Simulation summary

A (010)-oriented surface of monoclinic Gd2Si2O7 (P21/c, no. 14) (16.5 Å thick layer) was studied in vdW-DF2, where its ionization energy equals 6.55 eV.
Within DFT-r2SCAN, triclinic Pd2Ni6PtFeMn2 (P1, no. 1) is found to have a volume of 12.4 Å³ per atom.
A (110)-oriented surface of cubic BaSiF6 (Fm-3m, no. 225) (12.1 Å thick layer) was studied in r²SCAN-L, where its CBM depth below vacuum equals 1.92 eV.
Within DFT-PBEsol, a (100)-oriented surface of tetragonal NiYSiN (P4/nmm, no. 129) (7.2 Å thick layer) is found to have a DOS near E_F (about ±0.2 eV) of 0.564 states/eV per atom.
Within r²SCAN+D3(BJ)-ATM, O-site S (SO) (site 1 of 3) in monoclinic WPO5 (C2/c, no. 15) (1-in-20 replacement) is found to have a substitutional energy of 3.05 eV.
Within HISS, a (10-11)-oriented surface of corundum-type V2O3 (6.0 Å thick layer) is found to have an ionization energy of 6.19 eV.
Within DFT-PBEsol, a (11-20)-oriented surface of rhombohedral Sn4CuCo (R-3m, no. 166) (6.6 Å thick layer) is found to have a vacuum work function of 4.44 eV.
Within HSE03, Zr-site W (WZr) (site 1 of 2) in monoclinic ordered Zr0.6Ti0.4N (C2/m, no. 12) (1-in-15 replacement) is found to have a DOS near E_F (about ±0.4 eV) of 0.322 states/eV per atom.